Calculated properties

Task: estimate the r2SCAN+U result for trigonal AcCoSeO$_{6}$ (space group P312, #149).
Answer: effective mass of electrons 1.90 m₀

Task: estimate the r2SCAN+U result for trigonal CaMgMnF$_{6}$ (space group P-31c, #163).
Answer: effective mass of electrons 0.58 m₀

Q: What does r2SCAN+rVV10 give for monoclinic LiSr$_{2}$YTe$_{4}$ (space group P2/m, #10)?
A: The effective mass of electrons is 0.40 m₀.

Q: What does r2SCAN+U+rVV10 give for trigonal NiVBr$_{6}$ (space group P-31m, #162)?
A: The effective mass of electrons is 2.90 m₀.

Q: What does r2SCAN+rVV10 give for BaAg2Se2 (space group C2/c)?
A: The effective mass of electrons is 0.27 m₀.

Task: estimate the r2SCAN meta-GGA result for tetragonal Ra$_{2}$CuPoO$_{6}$ (space group I4/mmm, #139).
Answer: effective mass of electrons 0.45 m₀

Task: estimate the r2SCAN+rVV10 result for monoclinic Ca$_{4}$PI$_{5}$ (space group C2/m, #12).
Answer: effective mass of electrons 0.63 m₀

Task: estimate the r2SCAN meta-GGA result for Na2SrGeS4 (space group R3c).
Answer: effective mass of electrons 1.40 m₀

Q: What does r2SCAN meta-GGA give for orthorhombic NaSF$_{5}$ (space group Pnma, #62)?
A: The effective mass of electrons is 7.00 m₀.

Q: What does r2SCAN+rVV10 give for monoclinic C$_{9}$H$_{10}$O$_{4}$ (space group P2$_{1}$, #4)?
A: The effective mass of electrons is 7.30 m₀.

Task: estimate the r2SCAN+rVV10 result for Na3USn2Se6 (space group C2/m).
Answer: effective mass of electrons 12.00 m₀

Task: estimate the r2SCAN+rVV10 result for hexagonal gallium(II) sulfide (GaS) (space group P-6m2, #187).
Answer: effective mass of electrons 0.59 m₀

Q: What does r2SCAN+U give for orthorhombic KNi$_{4}$(PO$_{4}$)$_{3}$ (space group Pnnm, #58)?
A: The effective mass of electrons is 15.00 m₀.

Task: estimate the r2SCAN+rVV10 result for triclinic C$_{7}$H$_{9}$NO$_{2}$ (space group P-1, #2).
Answer: effective mass of electrons 5.50 m₀

Q: What does r2SCAN meta-GGA give for benitoite-type BaSi$_{4}$O$_{9}$?
A: The effective mass of electrons is 0.63 m₀.

Q: What does r2SCAN+U give for monoclinic GdY$_{3}$Fe$_{4}$O$_{12}$ (space group Pm, #6)?
A: The effective mass of electrons is 4.30 m₀.

Task: estimate the r2SCAN+rVV10 result for AgNb2PS10 (space group C2/c).
Answer: effective mass of electrons 1.40 m₀

Q: What does r2SCAN+rVV10 give for K2CdHBr5 (space group Cmc21)?
A: The effective mass of electrons is 0.41 m₀.

Task: estimate the r2SCAN+rVV10 result for cubic K$_{3}$BiSe$_{3}$ (space group P2$_{1}$3, #198).
Answer: effective mass of electrons 2.30 m₀

Task: estimate the r2SCAN meta-GGA result for orthorhombic RhSbSe (space group Pca2$_{1}$, #29).
Answer: effective mass of electrons 0.94 m₀

Task: estimate the r2SCAN meta-GGA result for monoclinic EuH$_{2}$P$_{2}$O$_{7}$ (space group C2/c, #15).
Answer: effective mass of electrons 0.53 m₀

Task: estimate the r2SCAN+rVV10 result for C6H15Cl3N3Sc (space group P21/m).
Answer: effective mass of electrons 19.00 m₀

Task: estimate the r2SCAN meta-GGA result for NaEuBO3 (space group C2/m).
Answer: effective mass of electrons 0.61 m₀

Task: estimate the r2SCAN meta-GGA result for orthorhombic potassium trifluoroargentate(II) (KAgF$_{3}$) (space group Pnma, #62).
Answer: effective mass of electrons 1.00 m₀

Task: estimate the r2SCAN+rVV10 result for triclinic C$_{16}$H$_{18}$ClN$_{3}$O (space group P-1, #2).
Answer: effective mass of electrons 5.40 m₀

Q: What does r2SCAN+rVV10 give for orthorhombic CsNaHgS$_{2}$ (space group Cmme, #67)?
A: The effective mass of electrons is 0.51 m₀.

Q: What does r2SCAN meta-GGA give for rhombohedral SnTa$_{3}$(PO$_{4}$)$_{6}$ (space group R3, #146)?
A: The effective mass of electrons is 3.40 m₀.

Task: estimate the r2SCAN+rVV10 result for triclinic Rb$_{2}$NbS$_{3}$ (space group P-1, #2).
Answer: effective mass of electrons 2.40 m₀

Task: estimate the r2SCAN meta-GGA result for monoclinic tin thiohypodiphosphate (Sn$_{2}$P$_{2}$S$_{6}$) (space group P2$_{1}$/c, #14).
Answer: effective mass of electrons 0.60 m₀

Task: estimate the r2SCAN meta-GGA result for rhombohedral K$_{7}$SrGd$_{2}$B$_{15}$O$_{30}$ (space group R32, #155).
Answer: effective mass of electrons 0.65 m₀

Q: What does r2SCAN+rVV10 give for monoclinic SrCa$_{2}$PbBr$_{8}$ (space group P2/m, #10)?
A: The effective mass of electrons is 1.10 m₀.

Q: What does r2SCAN+U give for monoclinic FeIF$_{3}$ (space group P2$_{1}$/c, #14)?
A: The effective mass of electrons is 27.00 m₀.